DFT results

Q: What does HSE12s+SOC give for Ti3MoGe2 (space group P2/m)?
A: The density of states within about 0.4 eV of the Fermi level is 0.578 states/eV per atom.

Task: estimate the SG4 result for Y2SnGe (space group Pm).
Answer: density of states within about 0.4 eV of the Fermi level 0.522 states/eV per atom and energy of mixing from YSn and YGe in the Cmcm structure 28.11 meV/atom

Task: estimate the r²SCAN result for Y2Ag5PtP2 (space group Fmm2).
Answer: density of states within about 0.4 eV of the Fermi level 0.292 states/eV per atom, highest zone-centre vibration of the computed cell 331.5 cm⁻¹ and energy of mixing from YPt3P and YAg3P in the P4mm structure 16.00 meV/atom

Q: What does HSE06 give for NiPt5Cu4Ga2 (space group C2/m) (at 8 GPa)?
A: The density of states within about 0.4 eV of the Fermi level is 0.260 states/eV per atom.

Q: What does PBEsol give for orthorhombic LaCo (space group Cmcm)?
A: The density of states within about 0.4 eV of the Fermi level is 0.821 states/eV per atom, the spin polarisation near the Fermi level is -4.04 % and the largest spin moment on one atom is 0.680 μB.

Task: estimate the r²SCAN result for hexagonal TiCu₂ (space group P6/mmm).
Answer: density of states within about 0.4 eV of the Fermi level 0.668 states/eV per atom

Q: What does optB88-vdW give for orthorhombic Ba₂Zn₄AlGaSn₂ (space group Amm2)?
A: The density of states within about 0.4 eV of the Fermi level is 0.346 states/eV per atom.

Task: estimate the r²SCAN result for orthorhombic Sc₂PdAuAg₂ (space group Amm2).
Answer: density of states within about 0.4 eV of the Fermi level 0.444 states/eV per atom, highest zone-centre vibration of the computed cell 242.6 cm⁻¹ and energy of mixing from ScAuAg and ScPdAg in the I4mm structure -2.791 meV/atom

Q: What does r2SCAN+SOC give for rhombohedral Hf₂TaZr₃N₆ (space group R32)?
A: The density of states within about 0.4 eV of the Fermi level is 0.291 states/eV per atom.

Task: estimate the r²SCAN result for orthorhombic W₄GeSi₇ (space group Pmm2).
Answer: density of states within about 0.4 eV of the Fermi level 0.109 states/eV per atom

Task: estimate the LDA result for cubic Nb₃Se (space group Pm3̄n).
Answer: density of states within about 0.4 eV of the Fermi level 0.563 states/eV per atom

Task: estimate the optB88-vdW result for monoclinic Ge₆SiC (space group Pm).
Answer: density of states within about 0.4 eV of the Fermi level 0.146 states/eV per atom